Calculated properties

Compound & Symmetry & System & Theory & Remark & Result \\
\hline
Fe$_2$As$_2$SbP & C2/m, no. 12 & - & MS0 & - & V/N 15.4 Å^3/atom \\
Al5As4Sb & Cm & Si substituting for As (site 2 of 2), 1 in 12 & HSE06 & - & computed largest energy gap near the Fermi level 1.489 eV; computed HOMO-LUMO energy gap ΔE$_{HL}$ 0.000 eV \\
(11$\bar{2}$0) TiV$_2$NiSi$_2$ surface & R$\bar{3}$m, no. 166 & 3.7 Å thin film & r2SCAN+rVV10 & - & workfunction 5.06 eV \\
(11$\bar{2}$0) IrRhCoNi surface & R3m, no. 160 & 6.6 Å thin film & HSE06 & doubtful: it includes the strain energy of another functional's geometry & surface energy 2.04 J/m^2 \\
(100) CdSbSe$_2$I surface & C2/m, no. 12 & 13.5 Å thin film & rev-vdW-DF2 & - & conduction band minimum below the vacuum level 4.82 eV \\
Sn$_3$C$_5$ & P$\bar{4}$3m, no. 215 & - & PBEsol & - & V/N 12.8 Å^3/atom \\
(110) MgZrPtPd surface & F$\bar{4}$3m, no. 216 & 9.2 Å thin film & PBEsol & - & computed band gap 0.00 eV \\
BaCa$_2$Zn$_2$Ga$_2$ & R$\bar{3}$m, no. 166 & - & r2SCAN & - & computed band gap 0.00 eV \\